{"compound": "Sn at the (10-13)[1-210] symmetric tilt grain boundary in hcp Ru", "system": "one solute atom per 0.67 nm²", "method": "DFT-r2SCAN", "remark": "this method missed its lab check", "ΔE_seg for the most stable segregation site, bulk Ru substitutional reference (negative = attractive) [eV]": -0.82}
{"compound": "Zr segregant at the N-terminated Ru(0001)/TiN(111) coincidence interface", "system": "substituting on the most open Ru site, one solute atom per 1.01 nm², matched at 16:13 surface cells, rotated by 13.9°, TiN strained by 0.3% and 0.3%", "method": "DFT-r2SCAN", "remark": "not checked against measurements; an idealized interface, with no sites tried inside the TiN", "dopant or impurity segregation energy, bulk Ru substitutional site as zero (negative if trapped) [eV]": -0.19}
{"compound": "S at the Ru/Ti coincidence interface (Ru(0001) ∥ Ti(0001))", "system": "one solute atom per 1.01 nm², matched at 16:13 surface cells, rotated by 13.9°, Ti strained by 2.2% and 2.2%", "method": "RPBE", "remark": "not checked against measurements; an idealized interface, with no sites tried inside the Ti", "ΔE_seg for the most stable segregation site, bulk Ru substitutional reference (negative = attractive) [eV]": -2.66}